Computed values

Compound  Space group  Case  experimental value  Method  Result
Be₄LiB₃N₆  P-3m1  -  -  DFT (r2SCAN)  volume 7 Å³/atom
Os₃UB₂  P6/mmm  -  -  DFT (r2SCAN)  energy of formation -0.4 eV/atom
BeLi₂Cl₄  I-4  -  -  r2SCANh  volume 21 Å³/atom
Pt₃LaSi₂  P6/mmm  -  -  DFT (r2SCAN)  volume 18 Å³/atom
MgZn2-type Os₂Yb  -  -  -  DFT (r2SCAN)  energy of formation -0.2 eV/atom
2H-NbS₂  -  -  -  r2SCAN+rVV10  spin polarisation of a current along its best direction 0.0 %; largest altermagnetic splitting 0.00 eV; mean altermagnetic splitting 0.000 eV
P2NH3I4  P1  -  -  PBE+D3  net moment 0.0 μB/atom
ThAlF₇  P2₁  -  -  hybrid DFT (HSE06)  calculated least direct gap 9.38 eV
FeCoF₆  R-3  -  -  DFT (PBE)  largest atomic moment 3.72 μB; magnetisation 0.11 T; lead of parallel spins over the best other order -78 meV per magnetic atom
LiRb₂PO₄  Cmc2₁  -  -  DFT (r2SCAN)  density 3.63 g/cm³; energy above competing phases -20 meV/atom; cohesive energy 4.67 eV/atom
AgTlF₂  C2/c  -  -  r2SCAN+rVV10  volume 16 Å³/atom
LuTe₃  Cmcm  -  -  rev-vdW-DF2  net moment 0.0 μB/atom
Be₂ScCN  P3m1  -  -  DFT (r2SCAN)  net moment 0.0 μB/atom
alpha-Fe₂O₃  -  -  ordered moment = 4.9 μB (α, for Fe, 4.2 K), saturation magnetisation = 0.00327 T (hematite (α), 297 K, weak moment from spin canting)  r2SCAN+U  largest atomic moment 3.89 μB; magnetisation 0.00 T; lead of parallel spins over the best other order -253.8 meV per magnetic atom
CuBa₂NaO₄  I4/mmm  compare: mixture  -  PBE against the same mixture  energy in PBE above the mixture of its competing phases -28 meV per atom
Rb₂FeSO₄F₂  P2₁  -  -  r2SCAN+U  calculated band gap 3.2 eV
Ba2ZnBr4F2  Pm  -  -  DFT (r2SCAN)  net moment 0.0 μB/atom
YFe3CoB4  P21/m  -  -  DFT (r2SCAN)  volume 10 Å³/atom
Ti3VFe2P3  Amm2  -  -  DFT (PBE)  volume 13 Å³/atom
CoIBr  Pna2₁  -  -  DFT (r2SCAN)  density 4.29 g/cm³; cohesive energy 2.90 eV/atom
Ba₂K₂OTe₂  I4/mmm  -  -  hybrid DFT (HSE06)  net moment 0.0 μB/atom
TlTe  I4/mcm  -  TlTe (tetragonal, I4/mcm): density = 8.42 g/cm³  DFT (PBE)  density 7.91 g/cm³; cohesive energy 2.40 eV/atom; states at Fermi level 0.06 per eV per atom
SrRa₃Te₄  Pm-3m  -  -  r2SCAN+rVV10  net moment 0.0 μB/atom
NbAsTe  Immm  -  -  r2SCAN+rVV10  energy of formation -0.5 eV/atom
LuZnAl  P63mc  -  -  DFT (r2SCAN)  volume 19 Å³/atom
NaCsS  P4/nmm  -  -  DFT (r2SCAN)  density 3.44 g/cm³; energy above competing phases -44 meV/atom; cohesive energy 2.86 eV/atom
RbCs₂Cl₃  Cmmm  -  -  r2SCAN+rVV10  volume 33 Å³/atom
BiCa₂F₇  Imm2  compare: mixture  -  PBEsol against the same mixture  energy in PBEsol above the mixture of its competing phases 60 meV per atom
Al4O3(BO3)2  P-3c1  -  -  DD-r2SCANH  excess of the least direct gap over the band gap by DD-r2SCANH 0.00 eV
ordered Cs₀.₅Na₀.₅FeO₂  P2₁  -  -  DFT (r2SCAN)  net moment 0.0 μB/atom
VHgAgO₄  Imma  element: Ag  -  r2SCAN+U  mean binding energy of the Ag 1.40 eV per atom; swelling with the Ag, against the emptied crystal 28.4 %; energy above rivals with all the Ag removed 189 meV per atom
RbAgS  I4/mmm  -  -  DFT (r2SCAN)  density 3.41 g/cm³; cohesive energy 2.97 eV/atom